Calculated properties

Ir(NH2)⁺ → Ir⁺ + NH2 (gas phase) was studied in ωB97M-V//ωB97X-D3(BJ) (remark: not checked against measurements; a ground state's spin is unsure), where its dissociation energy D_0 equals 3.93 eV.
The O vacancy in tetragonal ZrSiO4 (zirconium silicate) (space group I41/amd) (charge -1, spin 1/2, about Cs symmetry, nucleus: Zr with 7 O at 2.11 to 2.29 Å, 3.56 Å from the atom with the most spin) was studied in r2SCAN on HSE06 geometries, where its Voronoi atomic spin population ρ equals 0.043 electrons.
Within r2SCAN+rVV10, an F atom (bonded to Hf, and to Cu of the surface; one of 2 alike) of intact adsorbed HfF4 on uncovered (111) face of copper (adsorption density 1.14 nm⁻²) is found to have a length of the F–Hf bond of 1.99 Å, an adsorbate–substrate bond distance d(F–Cu) of 2.15 Å and a Δz above the uppermost heavy atom of the adsorbate-free surface of 2.2 Å.
Butanethiol adsorbed on clean (0001) facet of Ru (in-plane cell area 1.01 nm²) was studied in rev-vdW-DF2//r2SCAN+rVV10 (remark: this method missed its lab check on desorption), where its adsorption energy for molecular (undissociated) adsorption, negative if favorable equals -1.77 eV.
the gas-phase reaction SI → S + I was studied in a collision-limit estimate on r2SCAN-D4//PBE0-D3(BJ) (remark: not checked against measurements; spin-orbit coupling is treated only roughly), where its log10 of the upper-bound first-order rate constant (s⁻¹) in the high-pressure limit at 200 °C equals -10.6, its log10 of the upper-bound first-order rate constant (s⁻¹) in the high-pressure limit at 300 °C equals -6.1 and its log10 of the upper-bound first-order rate constant (s⁻¹) in the high-pressure limit at 400 °C equals -3.0.
The O atom (of those within 4 Å) whose 1s level changes most at an O vacancy holding one H (charge -1; with two electrons trapped on metals) in non-crystalline In–Ga–Zn oxide with [In]:[Ga]:[Zn] = 3:1:2 was studied in LAK ΔSCF on r2SCAN geometries (remark: not checked against measurements; a learned potential made the glass; most sites may ionize in a larger cell; some sites include a lasting rearrangement of the glass; most sites are probably less stable than at charge +1), where its 1σ of the O 1s CLS (N = 10 sites) equals 0.48 eV.
Ni substituting for Ga in α-gallium nitride (overall spin moment 3 μB when the defect charge is 0, 2 μB when it is -1) was studied in DD-r2SCAN (remark: such barriers missed their lab check, and real ones can be far lower), where its Marcus electron-capture barrier, q = 0 equals 0.78 eV, its hole capture barrier Eb (classical, CCD, initial charge state q = -1) equals 0.79 eV and its hole capture barrier from Marcus theory (initial charge state -1) equals 0.67 eV.
Within RPBE on r2SCAN+rVV10 geometries, a wurtzite-phase Al0.67Sc0.33N(0001) layer between two aluminum (111) contacts held at the same potential (8 cation planes thick, ordered alloy with zigzag chains of the rarer cation, fcc Al strained to fit the film, abrupt single-domain model, with 1 N removed and 1 O added for each outermost cation at its top interface, polarized toward the top interface) (remark: not checked against measurements; an electrode reconstructed; carriers spilled into the film in r2SCAN+rVV10, so barriers and fields reflect a pinned band edge, not the interface; an electrode reconstructed in the reference capacitor) is found to have a ΔΦBn (top interface, vs. stoichiometric interface) of -1.44 eV.
Within RPBE-D3//r2SCAN+rVV10, Hf(NEtMe)4 adsorbed on α-cristobalite SiO2(101) with 4.9 Si-CH3 per nm² (not dissociated, surface concentration 0.61E14 cm-2) (remark: not checked against measurements) is found to have an electronic adsorption energy ΔE_ads, exothermic negative of -0.70 eV.
Within r2SCAN+rVV10, SiMe2(NMe2)2 adsorbed on bare Ir(111) (not dissociated, surface concentration 0.98E14 cm-2) (remark: this method missed its lab check) is found to have an electronic adsorption energy ΔE_ads, exothermic negative of -2.06 eV.
Within HSE06 (relaxed in HSE06), (O2)_i in amorphous In–Ga–Zn–O (In:Ga:Zn = 1:1:2) (mean over sites next to voids) (remark: a learned potential made the glass; not checked against measurements, and a related check on crystals missed) is found to have an Ec − ε(0/2-) of 0.59 eV, an Ec − ε(0/1-) of 0.61 eV and an Ec − ε(1-/2-) of 0.56 eV.
Within r2SCAN with semicore states, an In atom (bonded to 5 O at 2.05 to 2.26 Å) in amorphous indium gallium oxide with an atomic In:Ga ratio of 1:2 (pristine, quenched model 1) (remark: such values missed their lab check, which had only other elements; a learned potential made the glass) is found to have a ¹¹⁵In C_Q of 308 MHz.